DFT results

| Crystal | Case | Theory | Remark | Result |
|---|---|---|---|---|
| otherwise hydrogen-covered germanium (001)-(2×1) surface | reaction AsH2* + H* → AsH* + H2(g) (elimination from an adsorbed fragment; the group's H leaves with the other site's H) at the two atoms of one dimer (Ge-AsH2 and Ge-H), lateral cell area of 2.56 nm² | r2SCAN+rVV10 | - | zero-point energy correction to the activation energy -0.09 eV |
| otherwise clean Si(001)-2×1 under +3.0% in-plane strain | reaction SiH3* → SiH2* + H* (decomposition of an adsorbed fragment; the group's H moves to a surface Si atom that is two bonds from its site) at the two atoms of one dimer (Si-SiH3 and Si-H), lateral cell area of 2.51 nm² | r2SCAN+rVV10 | a bare dimer is flat rather than buckled in some state; on this stretched face a flat dimer may be lower | ΔZPE‡ from the initial state of the path -0.09 eV |
| hydroxylated anatase TiO2(001), with 4.7 terminal OH per nm² | reaction O-H* + Ti(OMe)4 → O-Ti(OMe)3* + MeOH (first ligand exchange), 1.28 nm² cell | r2SCAN+rVV10 | - | ZPE shift of the forward reaction barrier, from the adsorbed state 0.04 eV; ΔZPE of the transition state relative to the separated reactants 0.07 eV; ΔZPE_ads before reaction 0.03 eV; ZPE(separated products) − ZPE(separated reactants) -0.01 eV |
| hydroxylated α-cristobalite SiO2(101) (4.9 OH/nm², single silanols) | etch step (*O)3SiF + HCl(g) + H2O(g) → (*O)2SiClF + *OH + H2O(g) (HCl breaking the Si-O back bond, with H2O as the proton's relay), 1.63 nm² slab model | r2SCAN+rVV10 | a proton is already shared or passed in the adsorbed state | zero-point energy term ΔZPE in the reaction barrier from the adsorbed state -0.05 eV; zero-point energy correction to the co-adsorption energy of the two reactant molecules 0.26 eV |
| wurtzite-structured ZnO(10-10) with no adsorbates | reaction AlMe3 → AlMe2* + Me* (dissociative adsorption), lateral cell area of 1.34 nm² | r2SCAN+rVV10 | - | ZPE shift of the forward reaction barrier, from the adsorbed state -0.02 eV; ΔZPE of the transition state relative to the separated reactants -0.01 eV; ΔZPE_ads before reaction 0.01 eV; ZPE(product) − ZPE(separated reactants) 0.00 eV |
| monoclinic HfO2(001) bearing 7.6 bridging OH per nm² (hydroxylated) | reaction O-H* + SiH(NMe2)3 → O-SiH(NMe2)2* + HNMe2 (first ligand exchange), lateral cell size 1.06 nm² | r2SCAN+rVV10 | - | vibrational zero-point contribution to the energy barrier from the adsorbed state -0.02 eV; zero-point energy of the transition state relative to that of the isolated reactants 0.02 eV; ZPE correction to E_ads (before reaction) 0.04 eV; ZPE contribution to ΔE_rxn (separated products relative to separated reactants) 0.03 eV |
| β-Si3N4(0001) with 6.0 NH2 and 6.0 NH per nm² | etch step (*N)2SnF2 + HF(g) → (*N)SnF3···*NH (HF adding across the Sn-N back bond; once the site has reacted with 1 HF; Sn in place of the reacting Si atom; the site also has a dative bond to *NH2), 1.50 nm² cell | r2SCAN+rVV10 | - | zero-point energy term ΔZPE in the reaction barrier from the adsorbed state -0.03 eV; ZPE(TS) − ZPE(separated reactants) 0.01 eV; ZPE correction to E_ads (before reaction) 0.04 eV; ZPE correction to ΔE_rxn (product relative to separated reactants) 0.13 eV |
| AlN(10-10), with one NH2 on each top Al and one H on each top N | reaction N-H* + SiCl4 → N-SiCl3* + HCl (first ligand exchange), 0.93 nm² cell | r2SCAN+rVV10 | the saddle may be that of another motion | ZPE shift of the forward reaction barrier, from the adsorbed state -0.04 eV; ΔZPE of the transition state relative to the separated reactants 0.04 eV |
| clean titanium (0001) surface | reaction Ti(NMe2)4 → Ti(NMe2)3* + NMe2* (dissociative adsorption), lateral cell area of 1.19 nm² | r2SCAN+rVV10 | its electronic state is in doubt; r2SCAN+rVV10's magnetism here may be an artefact; the saddle covers only a later part of the step | ΔZPE‡ from the initial state of the path 0.00 eV |
| monoclinic ZrO2(001) bearing 7.5 bridging OH per nm² (hydroxylated) | reaction O-H* + TaCl5 → O-TaCl4* + HCl (first ligand exchange), lateral cell size 1.07 nm² | r2SCAN+rVV10 | the saddle may be that of another motion | zero-point correction to the activation barrier (from an intermediate) -0.10 eV; zero-point energy of the transition state relative to that of the isolated reactants -0.08 eV |
| GaAs(100) (2×2) with As-dimer termination, one H on each dimer | etch step *AsH + HI(g) → I (on 2 Ga) + *AsH-H (HI splitting its H-I bond), A = 1.28 nm² per surface cell | r2SCAN+rVV10 | - | difference in zero-point energy between the transition state and the adsorbed state (TS minus adsorbed) -0.04 eV; zero-point correction to the apparent activation barrier, measured from the separated reactants -0.02 eV; zero-point energy correction to the pre-reaction adsorption energy 0.02 eV; ZPVE correction to ΔE_rxn (product relative to separated reactants) 0.07 eV |
| hydroxylated α-Al2O3(0001), with 15.3 bridging OH per nm² | reaction O-H* + Si(NCO)4 → O-Si(NCO)3* + HNCO (first ligand exchange), lateral cell size 1.37 nm² | r2SCAN+rVV10 | - | vibrational zero-point contribution to the energy barrier from the adsorbed state -0.02 eV; zero-point energy of the transition state relative to that of the isolated reactants -0.03 eV; ZPE correction to E_ads (before reaction) 0.00 eV; ZPE contribution to ΔE_rxn (separated products relative to separated reactants) -0.06 eV |